Computed values

surface decomposition of SiH₃I* to SiH₂I* + H* on the Si termination of NbSi₂(10-12) was studied in rev-vdW-DF2 (remark: this method missed its lab check; it probably has a faster way to split; the saddle is mainly another motion than the bond's breaking), where its Ea from the adsorbed reactant equals 0.12 eV and its transition-state energy relative to the gas-phase reactant equals -0.39 eV. Within r²SCAN+rVV10//rev-vdW-DF2, the reaction CH3Cl* → CH3* + Cl* on Al/Ni-terminated NiAl(110) (remark: the same calculation in rev-vdW-DF2 missed its lab check) is found to have an Ea from the adsorbed reactant of 0.69 eV and a transition-state energy relative to the gas-phase reactant of 0.33 eV. Within r²SCAN+rVV10//rev-vdW-DF2, the formation of B* and Me-amd* from BN(C(CH₃)(NCH₃))(CH₃)* on the (111) facet of Rh (Me-amd: N,N'-dimethylacetamidinate) (remark: the same calculation in rev-vdW-DF2 missed its lab check; the slab's lower magnetic state isn't used) is found to have an Ea from the adsorbed reactant of 1.37 eV. Within rev-vdW-DF2, the reaction Co(tmeda)Cl* → CoCl* + tmeda* on Si-terminated CoSi2(111) (tmeda: tetramethylethylenediamine) (remark: this method missed its lab check; only an estimate, as no saddle converged) is found to have an Ea from the adsorbed reactant of 0.24 eV.